Within r2SCAN+rVV10 shifted to the HSE06 gap, Sr(OH)2·H2O in Pmc2_1 is found to have a threshold energy for direct absorption of 1 per micrometer of 6.46 eV, a calculated energy difference ΔE (absorption onset minus band gap) of 0.13 eV, a threshold energy for direct absorption of 10 per micrometer of 7.71 eV, a direct absorption coefficient at 589 nm of 0.00 per μm and a maximum theoretical PV efficiency for a 0.5-micrometer-thick absorber (direct absorption only) of 0.0 %.
K2Si4O9 in P-1 was studied in r2SCAN shifted to the HSE06 gap, where its threshold energy for direct absorption of 1 per micrometer equals 6.61 eV, its calculated energy difference ΔE (absorption onset minus band gap) equals 0.34 eV, its threshold energy for direct absorption of 10 per micrometer equals 8.81 eV, its direct absorption coefficient at 589 nm equals 0.00 per μm and its maximum theoretical PV efficiency for a 0.5-micrometer-thick absorber (direct absorption only) equals 0.0 %.
Ti6Sr2O11N2 in Cm was studied in r2SCAN shifted to the HSE06 gap, where its threshold energy for direct absorption of 1 per micrometer equals 3.57 eV, its calculated energy difference ΔE (absorption onset minus band gap) equals 0.46 eV, its threshold energy for direct absorption of 10 per micrometer equals 3.83 eV, its direct absorption coefficient at 589 nm equals 0.00 per μm and its maximum theoretical PV efficiency for a 0.5-micrometer-thick absorber (direct absorption only) equals 0.9 %.
C10H13AgO2S2 in P-1 was studied in r2SCAN+rVV10 shifted to the HSE06 gap, where its threshold energy for direct absorption of 1 per micrometer equals 4.12 eV, its calculated energy difference ΔE (absorption onset minus band gap) equals 0.37 eV, its threshold energy for direct absorption of 10 per micrometer equals 4.64 eV, its direct absorption coefficient at 589 nm equals 0.00 per μm and its maximum theoretical PV efficiency for a 0.5-micrometer-thick absorber (direct absorption only) equals 0.1 %.
Within r2SCAN shifted to the HSE06 gap, MgCsAsO4 in R-3 is found to have a threshold energy for direct absorption of 1 per micrometer of 6.05 eV, a calculated energy difference ΔE (absorption onset minus band gap) of 0.42 eV, a threshold energy for direct absorption of 10 per micrometer of 6.64 eV, a direct absorption coefficient at 589 nm of 0.00 per μm and a maximum theoretical PV efficiency for a 0.5-micrometer-thick absorber (direct absorption only) of 0.0 %.
Within r2SCAN+rVV10 shifted to the HSE06 gap, C32H40N2O4 in P1 is found to have a threshold energy for direct absorption of 1 per micrometer of 3.86 eV, a calculated energy difference ΔE (absorption onset minus band gap) of 0.01 eV, a threshold energy for direct absorption of 10 per micrometer of 3.86 eV, a direct absorption coefficient at 589 nm of 0.00 per μm and a maximum theoretical PV efficiency for a 0.5-micrometer-thick absorber (direct absorption only) of 0.1 %.
Within r2SCAN shifted to the HSE06 gap, β-Cu5O8Se2Cl2 is found to have a threshold energy for direct absorption of 1 per micrometer of 2.98 eV, a calculated energy difference ΔE (absorption onset minus band gap) of 0.01 eV, a threshold energy for direct absorption of 10 per micrometer of 3.23 eV, a direct absorption coefficient at 589 nm of 0.00 per μm and a maximum theoretical PV efficiency for a 0.5-micrometer-thick absorber (direct absorption only) of 4.8 %.
Within r2SCAN+rVV10 shifted to the HSE06 gap, CuSr2O2Br2 in I4/mmm is found to have a threshold energy for direct absorption of 1 per micrometer of 3.37 eV, a calculated energy difference ΔE (absorption onset minus band gap) of 0.68 eV, a threshold energy for direct absorption of 10 per micrometer of 3.46 eV, a direct absorption coefficient at 589 nm of 0.00 per μm and a maximum theoretical PV efficiency for a 0.5-micrometer-thick absorber (direct absorption only) of 1.4 %.